DFT results

Formula  Case  Functional  Remark  Result
amorphous SiO2 with 4.1 Si-CH3 per nm²  C atom (in C2H5; bonded to 2 H and C, and to Si of the surface) of reacted AlEt3 (split into C4H10Al (on O) and C2H5 (on Si)), coverage 0.69 per nm²  r2SCAN ΔSCF on r2SCAN+rVV10 geometries  its lab check passed, but had no case like this; one small patch, and a learned potential made the glass; other products may be lower  C 1s binding energy (referenced to the vacuum level of the adsorbate-free surface, calibrated to one measured line) 289.41 eV
adsorbate-free Ru (0001) facet  C atom (in C8H10ORu; bonded to O and Ru, and to 2 Ru of the surface) of reacted RuCpEt(CO)2 (split into C8H10ORu (on Ru) and CO (on Ru)), surface concentration Γ = 0.99 nm⁻²  r2SCAN ΔSCF on r2SCAN+rVV10 geometries  its lab check passed, but had no case like this; other products may be lower  binding energy of the C 1s photoemission line (zero at the Fermi level, calibrated using one measured line) 285.58 eV